First-principles data

With r2SCAN+SOC, we obtain for TiTaNbC$_3$ [Imm2] a near-Fermi-level density of states (DOS, window half-width ≈ 0.4 eV) of 0.303 states/eV per atom. Calculations on ordered Ba$_2$Sb$_{0.75}$P$_{0.25}$ [Amm2] with HSE (remark: doubtful) yield a near-Fermi-level density of states (DOS, window half-width ≈ 0.4 eV) of 0.404 states/eV per atom. With LDA, we obtain for A15 chromium metal a near-Fermi-level density of states (DOS, window half-width ≈ 0.4 eV) of 0.866 states/eV per atom. With mBEEF, we obtain for LaIr [C2/m] a near-Fermi-level density of states (DOS, window half-width ≈ 0.4 eV) of 0.869 states/eV per atom. Calculations on Hf$_2$SnNbO$_8$ [Cmm2] with r²SCAN yield a near-Fermi-level density of states (DOS, window half-width ≈ 0.4 eV) of 0.246 states/eV per atom. Calculations on SrMgCdInSn [C2] with rMS-RPBEl yield a near-Fermi-level density of states (DOS, window half-width ≈ 0.4 eV) of 0.272 states/eV per atom and a ΔH$_{mix}$ relative to SrMg$_2$InSn (I4mm) and SrCd$_2$InSn (I4mm) of -14.17 meV per atom. With rev-vdW-DF2, we obtain for CoRhPt$_4$Al$_6$ [I4/mmm] a near-Fermi-level density of states (DOS, window half-width ≈ 0.4 eV) of 0.373 states/eV per atom. With optB86b-vdW, we obtain for TaVAl [Imma] a near-Fermi-level density of states (DOS, window half-width ≈ 0.4 eV) of 0.845 states/eV per atom. With HSE, we obtain for ordered InAs$_{0.5}$Sb$_{0.5}$ [C2/m] a near-Fermi-level density of states (DOS, window half-width ≈ 0.4 eV) of 0.412 states/eV per atom. With r²SCAN, we obtain for Cu3CdZn2Te6 [P3m1] a near-Fermi-level density of states (DOS, window half-width ≈ 0.4 eV) of 0.495 states/eV per atom. With LDA, we obtain for Cu$_3$Si (tricopper silicide) [P2/m] (on the lattice of Pt3Si) a near-Fermi-level density of states (DOS, window half-width ≈ 0.4 eV) of 0.376 states/eV per atom. With LDA, we obtain for Cr3Si-type Mo$_3$Sn a near-Fermi-level density of states (DOS, window half-width ≈ 0.4 eV) of 0.563 states/eV per atom.